{"formula": "Ti diffusion along the Σ13 (31-40)[0001] symmetric tilt grain boundary in hcp Ru", "xc": "r²SCAN", "remark": "this method missed its lab check; may depend on the cell's width", "Ti interstitial(cy) migration barrier along [5-720] [eV]": 2.44}